formula & space group & system & method & remark & E$_{f}$ [eV] \\
\hline
AcLi$_{2}$NaP$_{2}$ & P$\bar{3}$m1 & neutral Li vacancy, 54 atoms per supercell, pure elements as reference & OFR2 & doubtful: it includes the strain energy of another functional's geometry & 1.70 \\
Ag$_{3}$LaPt$_{2}$ & P6/mmm & neutral Ag on the Pt site, 36 atoms per supercell, pure elements as reference & HSE06 hybrid DFT & doubtful: it includes the strain energy of another functional's geometry & 0.69 \\